Simulation summary

Formula & Space group & Case & Method & Remark & Formation energy [eV per atom] \\
\hline
InGaTe2 & I222 & - & GGA-PBE & - & -0.25 \\
HfSiC2 & R3m & - & GGA-PBEsol & doubtful & 0.01 \\
As2Sb2SeTe2S3 & - & nanosheet & GGA-PBEsol & - & -0.08 \\
PbGeSi6C6Sn2 & Pm & - & PET-OMAD-S (machine-learned potential) & - & 0.37 \\